Calculated properties

Formula; Space group; Case; Method; Remark; net spin magnetization summed over all In sites [electrons]; net spin magnetization summed over all O sites [electrons]; net spin magnetization summed over all Si sites [electrons]; net spin magnetization summed over all Zn sites [electrons]
bixbyite In2O3; Ia-3; Si on In's site next to Zn on In's site, charge +1, spin 1/2, on the In site with 6 O at a mean 2.19 Å and the In site with 6 O at a mean 2.19 Å, about C1 symmetry; PBEsol on HSE06 geometries; a lower, rearranged state exists; -0.01; 1.01; -0.01; 0.00